{"compound": "trigonal SrBeAsH", "space_group": "P3m1", "system": "neutral H_{i}, 36-atom cell", "method": "TASK", "cell spin magnetic moment [μ_B]": 1, "largest on-site spin moment [μ_B]": 0.096}
{"compound": "triclinic MnBi2Te4", "space_group": "P-1", "system": "Sn_{Bi} (6-fold site), 1 in 8", "method": "DFT-LDA", "remark": "not the ground state", "cell spin magnetic moment [μ_B]": 19, "largest on-site spin moment [μ_B]": 3.966}
{"compound": "calcite-type FeBO3", "system": "Zn_{Fe}, 1 in 8", "method": "r²SCAN", "cell spin magnetic moment [μ_B]": 4, "largest on-site spin moment [μ_B]": 3.931}
{"compound": "beta-GaSe", "space_group": "P63/mmc", "system": "Nb substituting for Ga, 1 in 16", "method": "GGA-PBEsol", "cell spin magnetic moment [μ_B]": 2, "largest on-site spin moment [μ_B]": 1.165}
{"compound": "K4RhO5", "space_group": "I4", "system": "Pd substituting for Rh, 1 in 4", "method": "r²SCAN+rVV10", "cell spin magnetic moment [μ_B]": 11, "largest on-site spin moment [μ_B]": 1.254}
{"compound": "monoclinic ScGa3Al3N7", "space_group": "Cm", "system": "Cd_{Al} (site 2 of 3), 1 in 9", "method": "PBEsol+SOC", "cell spin magnetic moment [μ_B]": 0.998, "largest on-site spin moment [μ_B]": 0.261, "max. abs. orbital moment on a single atom [μ_B]": 0.004}
{"compound": "GaAl7N4P4", "space_group": "Cm", "system": "neutral P vacancy (site 4 of 4), 48-atom cell", "method": "DFT-LDA", "cell spin magnetic moment [μ_B]": 1.048, "largest on-site spin moment [μ_B]": 0.117}
{"compound": "orthorhombic Cd4Zn3Te7", "space_group": "Imm2", "system": "neutral Vac_{Zn} (site 3 of 3), 28-atom cell", "method": "DFT-LDA", "remark": "doubtful", "cell spin magnetic moment [μ_B]": 0.250, "largest on-site spin moment [μ_B]": 0.070}